Computed values

PbZr4S7 (R-3m) by a learned potential, on a structure that the potential relaxed and DFT didn't -> V_MLIP (MLIP-relaxed geometry, not DFT-relaxed) 22.17 Å^3/atom, formation energy from a machine-learning potential on its own relaxed structure without DFT relaxation -1.573 eV per atom, MLIP energy above competing phases (MLIP-relaxed structure, no DFT relaxation) 70 meV/atom
ZrRuRhGa (F-43m) by revTPSS -> cell volume per atom 15.2 Å^3/atom
NiRu(BO3)2 (R-3) by r2SCAN+U -> maximum local magnetic moment 1.70 μB, μ_0M_s 0.00 T, energy by which FM order is favored over the best competing order -28 meV per magnetic atom
RbB2AsO6 (R-3), (0001) surface by r²SCAN -> VBM depth below vacuum 4.05 eV
Mg3InH2 (P4mm) by r²SCAN -> G 28.8 GPa, elastic modulus (E) 72 GPa
Li4BaSe3 (R-3m), temperature: 300, bands: hse06, carriers: holes, doping: 19 by AMSET (r2SCAN's bands fitted to HSE06's, with spin-orbit coupling) -> thermoelectric power from AMSET for 10¹⁹ holes/cm³ at room temperature 322 μV K⁻¹
Y4N3S (R-3m) by r2SCAN+rVV10 -> reflectance difference between polarizations at 1064 nm 8 points
TaWC (P31m) by r²SCAN -> net spin moment 0.00 μB per atom
YGaAl (P-6m2) by r²SCAN -> density ρ 4.80 g/cm^3, E_compound − E_competing phases 19 meV/atom, cohesive energy per atom 4.17 eV per atom, D(EF) 0.40 per eV per atom
Ba2ScIrO6 (Fm-3m), (111) surface by r²SCAN -> surface formation energy 1.50 J m-2
FeZnGaGe (P42nm) by HSE -> calculated smallest direct gap 0.11 eV
Ba2InUS6 (Pmn2_1) by r²SCAN -> formation energy per atom -1.78 eV per atom